DFT results

Crystal; System; Theory; Remark; Result
SiH3I* → SiH3* + I* on the Si-terminated tetragonal WSi2(112) surface; -; harmonic transition-state theory on r²SCAN+rVV10//rev-vdW-DF2; the same calculation in rev-vdW-DF2 missed its lab check on barriers; "log10(k1/s⁻¹), forward step, T = 200 °C 10.5; log10(k1/s⁻¹), forward step, T = 300 °C 10.7; log10(k1/s⁻¹), forward step, T = 400 °C 10.9; log10(k_rev/s⁻¹) at 300 °C, per site at unit coverages -2.0; log10 of the reaction probability per incident gas molecule at 300 °C -0.7"
the reaction SiHI2* → SiHI* + I* on Ru/Si-terminated CsCl-type RuSi(110); -; harmonic transition-state theory on rev-vdW-DF2; this method missed its lab check on barriers; "log10(k1/s⁻¹), forward step, T = 200 °C 9.2; log10(k1/s⁻¹), forward step, T = 300 °C 9.8; log10(k1/s⁻¹), forward step, T = 400 °C 10.3; log10(k_rev/s⁻¹) at 300 °C, per site at unit coverages 10.1"
SiFI2_ad → SiFI_ad + I_ad on δ-Ni2Si (100) (Ni-terminated, axes b < a < c); -; harmonic transition-state theory on optB88-vdW//rev-vdW-DF2; "the same calculation in rev-vdW-DF2 missed its lab check on barriers; no saddle, as the path falls straight to the products"; "log10(k1/s⁻¹), forward step, T = 200 °C 11.7; log10(k1/s⁻¹), forward step, T = 300 °C 11.8; log10(k1/s⁻¹), forward step, T = 400 °C 11.9"
the reaction cyclo[C(CH2CH3)CH2CH2CH2CHCH]* → cyclo[C(CH2CH3)CH2CH2CHCHCH]* + H* on Mo(321); -; harmonic transition-state theory on r²SCAN+rVV10//rev-vdW-DF2; the same calculation in rev-vdW-DF2 missed its lab check on barriers; "log10(k1/s⁻¹), forward step, T = 200 °C 7.8; log10(k1/s⁻¹), forward step, T = 300 °C 8.7; log10(k1/s⁻¹), forward step, T = 400 °C 9.3; log10(k_rev/s⁻¹) at 300 °C, per site at unit coverages 2.7"
dissociation of adsorbed CNH into adsorbed CN and an adsorbed H atom on Si-terminated MnP-type RhSi(011) (axes b < a < c); -; harmonic transition-state theory on rev-vdW-DF2; this method missed its lab check on barriers; "log10(k1/s⁻¹), forward step, T = 200 °C 5.8; log10(k1/s⁻¹), forward step, T = 300 °C 7.3; log10(k1/s⁻¹), forward step, T = 400 °C 8.3; log10(k_rev/s⁻¹) at 300 °C, per site at unit coverages 4.8"
acetylacetonate ligand transfer to the Al/Co-terminated CoAl(110) surface (AlH(acac)* → AlH* + acac*); acac: acetylacetonate; harmonic transition-state theory on RPBE//rev-vdW-DF2; "a much lower path may exist; an earlier saddle may be higher"; "log10(k1/s⁻¹), forward step, T = 200 °C -18.7; log10(k1/s⁻¹), forward step, T = 300 °C -13.3; log10(k1/s⁻¹), forward step, T = 400 °C -9.6; log10(k_rev/s⁻¹) at 300 °C, per site at unit coverages 6.0"
the reaction Al(C2H5)(Cp)* → Al(Cp)* + C2H5* on Al/Sc-terminated Al3Sc(111); -; harmonic transition-state theory on r²SCAN+rVV10//rev-vdW-DF2; the same calculation in rev-vdW-DF2 missed its lab check on barriers; "log10(k1/s⁻¹), forward step, T = 200 °C 6.1; log10(k1/s⁻¹), forward step, T = 300 °C 7.2; log10(k1/s⁻¹), forward step, T = 400 °C 7.9; log10(k_rev/s⁻¹) at 300 °C, per site at unit coverages 5.2"
elementary step SiH3SiH* + * → SiH3* + SiH* on Si-terminated TaSi2(10-12); -; harmonic transition-state theory on r²SCAN+rVV10//rev-vdW-DF2; the same calculation in rev-vdW-DF2 missed its lab check on barriers; "log10(k1/s⁻¹), forward step, T = 200 °C 4.5; log10(k1/s⁻¹), forward step, T = 300 °C 6.0; log10(k1/s⁻¹), forward step, T = 400 °C 7.1; log10(k_rev/s⁻¹) at 300 °C, per site at unit coverages 4.1"